Simulation summary

We ran rVV10 on ordered Sn₀.₅Ge₀.₅O [No. 99] (remark: doubtful: the cell and its end members may not have kept one structure) and found that its mixing energy relative to SnO and GeO in the P4/nmm structure is 13.55 meV/atom. When SnGe3O4 [I4mm] is calculated with r²SCAN+rVV10 (remark: doubtful: the cell and its end members may not have kept one structure), the mixing energy relative to SnO and GeO in the P4/nmm structure is 5.780 meV/atom.